Computed values

| Formula | Space group | Method | Remark | ΔHf [eV/atom] |
|---|---|---|---|---|
| Sc4As3N | Pm-3m | DFT (r2SCAN) | - | -1.40 |
| intermetallic Y3CuAg2Ga3 | P-62m | DFT (PBEsol) | - | -0.51 |
| C2H10N2OS3W | P21/c | DFT-LDA | doubtful: it includes the strain energy of another functional's geometry | -0.58 |
| La2SbSe | Fd-3m | DFT (r2SCAN) | - | -1.91 |
| Pb3STe2 | P-3m1 | hybrid DFT (HSE06) | - | -0.48 |
| In2AlPSb2 | F222 | hybrid DFT (HSE06) | doubtful: it includes the strain energy of another functional's geometry | 0.07 |
| AuAlSe2 | I-42d | DFT (r2SCAN) | - | -0.57 |
| intermetallic W2RhAl3 | R-3m | RPA@r²SCAN | - | -0.31 |